Computed values

DFT (r2SCAN) run on Mg2Rh3Ge in P-3m1 finished: N_4d(E_F) of Rh in states/(eV·Rh atom) = 0.32, N_4s(E_F) of Ge in states/(eV·Ge atom) = 0.033, N_4p(E_F) of Ge in states/(eV·Ge atom) = 0.12
DFT (r2SCAN) run on Y2PdSn in P21/m finished: N_4d(E_F) of Y in states/(eV·Y atom) = 0.29, N_4d(E_F) of Pd in states/(eV·Pd atom) = 0.076, N_5s(E_F) of Sn in states/(eV·Sn atom) = 0.006, N_5p(E_F) of Sn in states/(eV·Sn atom) = 0.19
DFT (r2SCAN) run on Y2CoIrSi4 in Amm2 finished: N_4d(E_F) of Y in states/(eV·Y atom) = 0.50, N_3d(E_F) of Co in states/(eV·Co atom) = 0.63, N_5d(E_F) of Ir in states/(eV·Ir atom) = 0.32, N_3p(E_F) of Si in states/(eV·Si atom) = 0.22
DFT (r2SCAN) run on Ni8Bi8SI in P4 finished: N_3d(E_F) of Ni in states/(eV·Ni atom) = 0.69, N_6s(E_F) of Bi in states/(eV·Bi atom) = 0.016, N_6p(E_F) of Bi in states/(eV·Bi atom) = 0.32, N_3p(E_F) of S in states/(eV·S atom) = 0.55, N_5p(E_F) of I in states/(eV·I atom) = 0.22